- In-Zn-O in the amorphous phase (In:Zn at. ratio 1:1), O atom (bonded to 1 In and 3 Zn; 3.49 Å from the defect) at an O vacancy (charge 0; the missing O was bonded to 2 In and 2 Zn; nearest metals In at 1.4 Å, Zn at 1.7 Å, In at 2.6 Å, Zn at 2.7 Å and Zn at 3.0 Å): DFT-r2SCAN (remark: not checked against measurements; a learned potential made the glass; it may ionize in a larger cell; with the core hole its sign may differ) ΔEB(O 1s, initial state) with respect to the pristine-film O average 0.09 eV, initial-state contribution to the O 1s binding energy shift, referenced to the same atom with no defect present -0.18 eV